DFT results

r2SCAN with HSE06 band edges predicts that tin-site gadolinium in rutile stannic oxide [P42/mnm] (Δμ_i = 0 for all elements, relative to the elemental phases) (remark: the guest's 4f shell is frozen; not checked against measurements) has a defect formation energy at mid-gap of -2.08 eV and a lowest-formation-energy charge state at midgap of -1 e.
r2SCAN+rVV10 predicts that Cu(100)-supported Pt3 cluster (not reacted with the substrate) (remark: this method missed its lab check) has an energy of the heaped or upright form less the flat-lying form of 2.27 eV.
HSE06 on r2SCAN+rVV10 geometries gives parallel-stacked bilayer H-MoTe2 (AbA BcB) (2 GPa out-of-plane compression, bottom-to-top site notation, anions capitalized) (remark: not checked against measurements) a theoretical electronic band gap of 1.25 eV.
optB88-vdW//r2SCAN+rVV10 gives the reaction [C5H9O2]* + MoO2Cl2 → Cl* + [C5H9O2]MoO2Cl at a full inhibitor layer of pivalic acid (bound by tBuCOOH + OH* → C5H9O2* + H2O; 2.8 per nm²), less one molecule per cell, on a-SiO2 with a surface OH coverage of 4.1 per nm² (slab cell with a surface area of 1.45 nm²) (remark: not checked against measurements; one patch of a glass that a learned potential made; the slab has a lower form) an apparent activation energy relative to the separated reactants of 0.88 eV, a ΔE‡ (from the adsorbed state) of 1.62 eV, a reaction energy to the adsorbed products, relative to the separated reactants of 0.50 eV and a ΔE_r for non-interacting reactants going to non-interacting products of 0.56 eV.
HSE06 on r2SCAN geometries gives an In atom (bonded to 6 O; 2.60 Å from the defect) at an O vacancy holding one H (charge +1; as H on metal; the missing O was bonded to 4 In; nearest metals In at 2.0 Å, In at 2.3 Å, In at 2.6 Å, In at 2.6 Å and In at 3.5 Å) in amorphous indium gallium zinc oxide with an atomic ratio of In:Ga:Zn = 4:1:1 (remark: such values missed their lab check, which had only other elements; a learned potential made the glass) a ¹¹⁵In quadrupolar coupling constant C_Q of 294 MHz.
r2SCAN-D4//ωB97X-D3(BJ) gives the gas-phase ion-pair formation e⁻ + InMe(dmae) → InMe⁻ + dmae⁺ (rearranged) + e⁻ (dmae: 2-dimethylaminoethoxo) (remark: not checked against measurements) a thermochemical onset at 0 K of 7.18 eV.
r2SCAN+rVV10 gives a 4-atom Ru cluster on bare monoclinic HfO2(-111) (unreacted with the surface) (remark: this method missed its lab check) an energy of the heaped or upright form less the flat-lying form of 0.17 eV.
DFT (r2SCAN) gives In on Al's site in alpha-Al2O3 [R-3c] a Q_Bader(In), q = 0 of 1.99 e and a Q_Bader(In), q = -2 of 0.86 e.